CH3CHCHC(ads) → CH2CHCHC(ads) + H(ads) on the Ru(10-11) surface by optB88-vdW//rev-vdW-DF2 (remark: the same calculation in rev-vdW-DF2 missed its lab check) => activation barrier from the adsorbed reactant 0.40 eV
surface reaction *BH → *B + *H on the Mo(110) surface already carrying 23.2 boron atoms per nm², 1.12 nm² cell by RPBE//rev-vdW-DF2 => activation barrier from the adsorbed reactant 0.13 eV, reverse activation barrier from the separately adsorbed products 0.55 eV, energy of the transition state less that on the clean surface, both relative to the gas -0.85 eV